Computed values

near-interface C_O plus F in an a-HfO₂/a-In₂O₃ stack, 2.3 Å into the a-In₂O₃ from interface 1 by r²SCAN (remark: one site in one model; includes a wider rearrangement of the stack; a lower state of another sort isn't counted; an unsure charge correction; not checked against measurements) => E_B, positive when bound, relative to interstitial F 5.8 Å deep in amorphous In₂O₃, E_F = E_VBM of amorphous In₂O₃ 0.82 eV, E_b(F) referenced to F interstitial 5.8 Å inside a-In₂O₃, bound > 0, E_F = midgap of a-In₂O₃ 0.82 eV, E_b (positive if bound) vs. interstitial F 5.8 Å into amorphous In₂O₃, E_F at the conduction band minimum of amorphous In₂O₃ 0.82 eV